formula  symmetry  system  functional  result
ordered PbSe₀.₅S₀.₅  P4/mmm, #123  Sb_Se, (001)-oriented, in-plane biaxial strain of +0.75%, 1 of 8 sites doped  DFT-PBEsol  substitutional energy 1.8 eV
CaCu₂Al  P6₃/mmc, #194  (10-10) facet, film thickness 7.3 Å  DFT (r2SCAN)  work function Φ 3.1 eV
TaMo₃Se₈  Pm, #6  -  GFN1-xTB (tight binding)  incompressibility 51 GPa
half-Heusler HfRhAs  F-43m, #216  -  hybrid DFT (HSE06)  calculated band gap 1.1 eV
RbSrSb  P4/nmm, #129  (100) facet, film thickness 5.6 Å  HSEsol  electron affinity χ 1.5 eV
Zr2Ge  -  (101) film, about 10 Å thick, with Si for the outermost Ge  DFT (r2SCAN)  calculated band gap 0.0 eV
Nb₂CuC  P6₃/mmc, #194  -  HSE12  near-Fermi-level density of states (DOS, window half-width ≈ 0.4 eV) 0.466 states/eV per atom
ZnTe  P6422  Ge substituting for Te, 1 in 12  DFT-PBEsol  cell length a 4.267 Å; unit cell dimension c 9.390 Å; ⟨dNN⟩ (dopant site, 4-fold coordination) 2.458 Å; change in average atomic volume -1.810 %